First-principles data

| compound | space group | system | functional | remark | result | expt. |
|---|---|---|---|---|---|---|
| monoclinic SrCaN4 (strontium calcium nitride) | C2, monoclinic | - | DFT (r2SCAN) | - | unit cell dimension a 6.451 angstrom; cell parameter along the b axis 4.029 angstrom; lattice parameter c 6.671 angstrom; density ρ 3.624 g/cm^3; average nearest-neighbor distance 1.616 angstrom; conventional-cell β 103.8 degrees | - |
| VMoPtNi | Pmmm | - | MACE-MPA-0 (machine-learned potential) | - | Voigt–Reuss–Hill shear modulus 109.1 GPa; isotropic Young's modulus in the Voigt–Reuss–Hill (VRH) scheme 282.7 GPa; VRH Poisson's ratio 0.296; longitudinal wave velocity of the polycrystalline aggregate 5.568 km s⁻¹; transverse elastic wave velocity in the polycrystal 2.998 km s⁻¹; Debye temperature from elastic constants 416.4 K | - |
| CuGaSb | I4mm | - | RPA@r2SCAN | - | formation enthalpy 0.2 eV per atom | - |
| Pb4CGe3 | P3m1 | - | r2SCAN+rVV10+SOC | - | density of states within about 0.2 eV of the Fermi energy 0.268 states/eV per atom | - |
| monoclinic CoPt2PdGe4 (cobalt platinum palladium germanide) | Pm, monoclinic | - | r2SCAN-L | doubtful: it includes the strain energy of another functional's geometry | formation enthalpy -0.3 eV per atom | - |
| YTiPt6 | P4/mmm | - | HSE03 | - | calculated VBM–CBM gap 0.0 eV | - |
| tetragonal K2NaGeOF5 | I4mm, tetragonal | +2.25% biaxial strain in the (110) plane, other dimensions held | G0W0+BSE | - | ground-state direct-exciton binding energy 1.899 eV; photon energy of the first optically allowed exciton resonance 5.246 eV; refractive index at 589 nm including excitonic effects 1.470 | - |
| tetragonal Zn4Cu3 intermetallic | I4/mmm, tetragonal | - | DFT (r2SCAN) | - | density of states within about 0.2 eV of the Fermi energy 0.215 states/eV per atom | - |
| tetragonal Zr6In2N (zirconium indium nitride) | P4/mmm, tetragonal | - | vdW-DF3-opt1 | - | density of states within about 0.2 eV of the Fermi energy 1.032 states/eV per atom | - |
| Co3CuAl2 | P3m1 | - | MACE-MPA-0 (machine-learned potential) | - | Voigt–Reuss–Hill shear modulus 63.34 GPa; isotropic Young's modulus in the Voigt–Reuss–Hill (VRH) scheme 165.4 GPa; elastic stiffness constant C11 240.4 GPa; elastic stiffness constant C12 97.63 GPa; elastic stiffness constant C13 82.78 GPa; elastic stiffness constant C33 269.2 GPa | - |
| tetragonal PZT 50/50 | P4/mmm, tetragonal | - | DFT (r2SCAN) | doubtful | electron effective mass 0.82 m0 | - |
| hexagonal CuAl intermetallic | P-6m2, hexagonal | - | DFT (LDA) | doubtful: it includes the strain energy of another functional's geometry | formation enthalpy 0.0 eV per atom | CuAl (C2/m): formation enthalpy = -9.8 kcal/mol, or -0.212 eV/atom (298 K) |
| hexagonal Ba2PtCoSb2 (barium platinum cobalt antimonide) | P-6m2, hexagonal | - | MACE-MPA-0 (machine-learned potential) | - | cell volume per atom 30 Å^3/atom | - |
| tetragonal Mn3Pt intermetallic | P-4m2, tetragonal | +4.5% biaxial strain in the (100) plane | DFT (PBEsol) | - | density of states within about 0.4 eV of the Fermi energy 0.961 states/eV per atom; largest single-site spin moment (m_max) 2.988 μB; strain energy 18.87 meV atom⁻¹; mean biaxial stress (tension positive) 4.920 GPa | unstrained Mn3Pt (Cu3Au type, Pm-3m): ordered moment = 3 μB (for Mn, 77 K, atomically ordered) |
| orthorhombic TiWCo5Pt intermetallic | Pmm2, orthorhombic | - | vdW-DF-cx | - | formation enthalpy -0.3 eV per atom | - |
| monoclinic Sc6Mn3AlGa2C3 | C2/m, monoclinic | -2.4% uniaxial strain along [100] | DFT (r2SCAN) | - | longest C bond length in the first coordination shell 1.836 angstrom; strain averaged over the two transverse directions 0.710 % | - |